With DFT (LDA), we obtain for 1T-vanadium(IV) sulfide (strained +3.38% in shear between [11$\bar{2}$0] and [0001]) a net spin moment of 0.00 μB per atom.
Calculations on rhombohedral BiK$_2$LiCl$_6$ in #146 with DFT (r2SCAN) yield a wavenumber of the lowest-lying optical phonon at the Brillouin zone centre (negative if imaginary) of 19.97 cm^-1, a direction-averaged optical dielectric constant of 3.021, a polarization-averaged long-wavelength refractive index of 1.738 and a birefringence n$_∥$ − n$_⊥$ relative to the optic axis of -0.009.
Calculations on trigonal Hg$_5$MgSe$_4$Te$_2$ in #156 ((0001)-plane biaxial strain: +1%) with LC-ωPBE yield a cell volume per atom of 29.7 Å3/atom.
Calculations on monoclinic Sr$_9$P$_5$N in #8 with DFT (PBEsol) (remark: doubtful) yield a direction-averaged optical dielectric constant of 7.238 and a polarization-averaged long-wavelength refractive index of 2.690.
With PBEsol+DMFT, we obtain for tetragonal Au$_4$MnHf in #123 (at 16 GPa) a highest long-lived on-site d-electron moment in the paramagnetic (PM) phase of 3.753 μB and a maximum short-time (τ = 0) d-shell moment of 3.859 μB.
With BEEF-vdW, we obtain for BaTi2O5 in Pmmn an orientationally averaged effective hole mass (harmonic average) of 2.165 mₑ.
With SevenNet-0 (machine-learned potential), we obtain for BaHfAs2O8 in C2/m a bulk modulus of 49 GPa.
Calculations on rhombohedral Pt$_2$PdSb$_2$ in #166 with AM05 yield a stiffness matrix element C33 of 209.1 GPa, a stiffness matrix element C44 of 52.05 GPa, a ν (Hill average) of 0.408, a longitudinal wave speed c$_L$ in a polycrystal of 3.742 km s⁻¹, a polycrystalline transverse sound velocity of 1.478 km s⁻¹ and a Debye temperature derived from elastic moduli of 184.7 K.
With GFN1-xTB (tight binding), we obtain for rhombohedral Al$_3$Ga$_4$PAs$_6$ in #160 a cell volume per atom of 22.8 Å3/atom.
Calculations on InAl5As3Sb3 in P3m1 with hybrid DFT (HSE06) yield a theoretical VBM–CBM gap of 1.04 eV.
Calculations on tetragonal Co$_2$BaSb$_2$ in #139 with DFT (PBEsol) yield a wavenumber of the lowest-lying optical phonon at the Brillouin zone centre (negative if imaginary) of 58.21 cm^-1.
With DFT (r2SCAN), we obtain for VCu3Zn2 in P4/mmm a theoretical VBM–CBM gap of 0.00 eV.
With DFT (PBEsol), we obtain for tetragonal Al$_4$GaP$_5$ in #119 (at the lattice parameters of GaAl$_4$As$_5$) (remark: without LO-TO splitting) a highest phonon wavenumber at q = 0 (without LO–TO splitting) of 423 cm^-1.
Calculations on Cu3Nb2O8 in P-1 with HSE12s (remark: not the ground state) yield a cell volume per atom of 11.4 Å3/atom.
Calculations on Ti3S4Te2 in P-3m1 with rVV10 yield a wavenumber of the lowest-lying optical phonon at the Brillouin zone centre (negative if imaginary) of 21.58 cm^-1.
With PET-OMat-S (machine-learned potential), we obtain for delafossite CuInO$_2$ an average lattice thermal conductivity at 300 K of 19.24 W/m-K, a κ$_L$ perpendicular to c at 300 K of 14.71 W/m-K, a lattice thermal conductivity κ$_L$ along c at 300 K of 28.32 W/m-K and an isotropic average of the lattice thermal conductivity tensor at 300 K in the absence of isotopic disorder of 19.58 W/m-K.
With hybrid DFT (HSE06), we obtain for BiInO3 in Pna21 (+1.5% biaxial strain in the (010) plane, other dimensions held) a theoretical VBM–CBM gap of 4.25 eV.
With DFT (r2SCAN), we obtain for trigonal Sc$_3$As$_2$Bi in #164 (remark: without LO-TO splitting) a highest phonon wavenumber at q = 0 (without LO–TO splitting) of 269 cm^-1.
Calculations on tetragonal tungstia in #130 ((001)-plane biaxial strain: -1%) with DFT (r2SCAN) yield a highest phonon frequency at q = 0 for the cell used in the calculation of 1080 cm^-1, a total energy per atom referenced to zero strain of 1.601 meV atom⁻¹ and an average in-plane normal stress (+ tensile, − compressive) of -1.971 GPa.
With PET-OMat-S (machine-learned potential), we obtain for tetragonal CoLiBr$_4$ in #82 a cell volume per atom of 33.9 Å3/atom.
Calculations on tetragonal Nb$_2$HfN in #129 ((001)-plane biaxial strain: +2%) with hybrid DFT (HSE06) yield a cell volume per atom of 15.3 Å3/atom.
Calculations on Ca2CuIn in P4/mmm with LAK (remark: doubtful) yield an average v$_F$ of 5.186 10⁵ m/s.
With hybrid DFT (HSE06), we obtain for WOBr3 in C2/m (-1% uniaxial strain along [100]) a mean density of states in a window of roughly ±0.2 eV centred on E$_F$ of 0.446 states/eV per atom.
With rVV10, we obtain for trigonal Ga$_2$CrS$_4$ in #164 ((0001)-plane biaxial strain: -1.5%) a mean density of states in a window of roughly ±0.2 eV centred on E$_F$ of 0.492 states/eV per atom, a spin polarization near the Fermi level of -12.04 %, a largest local magnetic moment (spin contribution) of 2.280 μB, a total energy per atom referenced to zero strain of 2.844 meV atom⁻¹ and an average in-plane normal stress (+ tensile, − compressive) of -0.278 GPa.
With DFT (r2SCAN), we obtain for orthorhombic MoV$_2$O$_8$ in #35 ((001)-plane biaxial strain: +1%) a total energy per atom referenced to zero strain of 2.734 meV atom⁻¹ and an average in-plane normal stress (+ tensile, − compressive) of 3.378 GPa.
With r²SCAN+D3(BJ), we obtain for NaGaSTe in P-3m1 a formation enthalpy of -0.30 eV/atom.
With DFT (r2SCAN), we obtain for monoclinic MoGeSi in #12 a cell volume per atom of 14.2 Å3/atom.
With DFT (r2SCAN), we obtain for monoclinic Mg$_2$Ge$_2$PBi$_2$As in #5 an average bond length from As to its 4 closest atoms of 2.577 Å and an average bond length from Bi to its 4 closest atoms of 2.780 Å.
With PET-OMat-S (machine-learned potential), we obtain for HfPtSi in P63mc (remark: without LO-TO splitting) a highest phonon wavenumber at q = 0 (without LO–TO splitting) of 322 cm^-1.
Calculations on Hf3C2F in P-3m1 (on the lattice of Hf3C2N) with hybrid DFT (HSE06) yield a theoretical VBM–CBM gap of 0.00 eV.
Calculations on orthorhombic InTi$_2$Hf$_3$ in #65 with WC yield a mean density of states in a window of roughly ±0.2 eV centred on E$_F$ of 1.240 states/eV per atom.
Calculations on tetragonal Pt$_2$TiSc in #123 (at the lattice parameters of ScTiNi$_2$) with r²SCAN+rVV10 yield a mean density of states in a window of roughly ±0.2 eV centred on E$_F$ of 0.942 states/eV per atom and an average v$_F$ of 4.655 10⁵ m/s.